Simulation summary

crystal  symmetry  observed  functional  ρ (I ∥ a) at 300 K [μΩ·cm]  resistivity parallel to c at 300 K [μΩ·cm]
ScOsGe  P-62m  -  DFT (r2SCAN)  600  34
SrAu2Ga2  P4/nmm  -  PBEsol + spin-orbit coupling  27  84
HfRh4Zn2In  P4/mmm  -  PBEsol + spin-orbit coupling  8.7  7.4
HoRhIn5  P4/mmm  -  DFT (r2SCAN)  13  20
Ti3AlC2  P63/mmc  resistivity 34 μΩ cm, resistivity 99 μΩ cm (ceramic, along c)  DFT (r2SCAN)  12  63
NiAs-type PtSn  P63/mmc  -  PBEsol + spin-orbit coupling  7.0  16
strontium subnitride  R-3m  -  DFT (r2SCAN)  5.8  94
YPtP  P-6m2  -  PBEsol + spin-orbit coupling  32  28
Nb3Au2  I4/mmm  -  PBEsol + spin-orbit coupling  24  40
dihafnium nitride  P-3m1  -  DFT (r2SCAN)  42  37
anti-CdI2-type tantalum hemicarbide  -  resistivity 49 μΩ cm (293 K)  PBEsol + spin-orbit coupling  31  23
ZrTa2N  P4/nmm  -  DFT (r2SCAN)  30  44